According to rev-vdW-DF2, VCrAs2Cl2 [P-6m2, No. 187] (uniaxial strain ε = -0.5% along [11-20]) (remark: doubtful) has a lattice constant c of 26.54 Å, a density of 5.016 g/cm³, a mean distance to the nearest neighbour of 2.425 Å, a shortest distance from Cl to its first shell of neighbours of 2.305 Å, a longest distance from Cl to its first shell of neighbours of 2.395 Å and a mean transverse strain of 0.160 %.